Calculated properties

When H_i defect in amorphous In-Sn-Zn oxide, cation ratio In:Sn:Zn = 4:1:1 (simulation cell of 150 atoms, sample ID 2, Fermi level at the conduction band bottom, energies vs. ½H2) is calculated with HISS (remark: a learned potential made the glass; not checked against measurements; includes a lasting rearrangement of the glass), the formation energy at the most stable site (charge -1, as a hydroxyl beside two trapped electrons) is 0.15 eV.
We ran DD-PBE0 on interstitial H in amorphous In-Ti oxide (In:Ti = 5:1) (155-atom sample no. 1, Fermi level at the conduction band minimum, against ½H2) (remark: a learned potential made the glass; not checked against measurements) and found that its formation energy at the most stable site (charge +1) is -1.02 eV and its formation energy at the most stable site (charge -1, counting only the hydride at -1) is 0.19 eV.
We ran r²SCAN on H_i defect in amorphous In-Sn-Zn oxide, cation ratio In:Sn:Zn = 3:1:2 (simulation cell of 145 atoms, sample ID 5, Fermi level at the conduction band bottom, energies vs. ½H2) (remark: a learned potential made the glass; not checked against measurements) and found that its formation energy at the most stable site (charge +1) is -1.64 eV and its formation energy at the most stable site (charge -1, counting only the hydride at -1) is 1.26 eV.
We ran HSE06 on interstitial H in amorphous In-Ga-Zn oxide (In:Ga:Zn = 2:2:1) (168-atom sample no. 4, Fermi level at the conduction band minimum, against ½H2) (remark: a learned potential made the glass; not checked against measurements) and found that its formation energy at the most stable site (charge -1, counting only the hydride at -1) is 0.39 eV.